Calculated properties

| Crystal | Space group | Case | Theory | Remark | Result |
|---|---|---|---|---|---|
| bare Cu(111) | - | C atom (bonded to 2 H and 2 C; one of 2 alike) of intact adsorbed BuSH, coverage 1.14 per nm² | PBEsol ΔSCF on r2SCAN+rVV10 geometries | not checked against measurements; the hole is probably overscreened in this small cell | core-level C 1s binding-energy shift (relative to C bonded to 2 H and 2 C in gaseous BuSH, 1.52 and 1.53 Å from its heavy neighbours, after adding the adsorbate-free surface's work function) -0.93 eV |
| Pt(111)/amorphous SiO2/Pt(111) stack | - | mean line of the regular O atoms 3 to 5.5 Å from the metal in the amorphous SiO2 in a stack | LAK ΔSCF on r2SCAN geometries | one small model of the interface; the stack has a lower, rebuilt form; the oxide's binding energies are probably too high | O 1s core-electron binding energy (CEBE) from the Fermi level, with one-line calibration to experiment 532.20 eV |
| polar orthorhombic (Pca21) Hf0.5Zr0.5O2 with Lu on 18.8% of the cation sites and compensating vacancies on 4.69% of the O sites | - | stress-free, one quasi-random Hf13Zr13Lu6O61 cell, single domain, axis 1 the long one and 3 along the polarization as counted from fluorite | DFT (LDA) | not checked against measurements; the polar phase is strongly distorted | second-order elastic constant C11 360 GPa; second-order elastic constant C22 398 GPa; second-order elastic constant C33 397 GPa; second-order elastic constant C23 143 GPa; second-order elastic constant C13 130 GPa; second-order elastic constant C12 148 GPa |
| cubic TiN (titanium mononitride) | Fm-3m | Ar bound to the Ti vacancy | r2SCAN+rVV10 on rescaled r2SCAN geometries | not checked against measurements; the small cell strains the interstitial, raising its energy | log₁₀(N_vac/N_host) for a trapped Ar fraction of 0.5 at T = 100 °C -90.4; log₁₀(N_vac/N_host) for a trapped Ar fraction of 0.5 at T = 400 °C -49.5; log₁₀(N_vac/N_host) for a trapped Ar fraction of 0.5 at T = 800 °C -30.6 |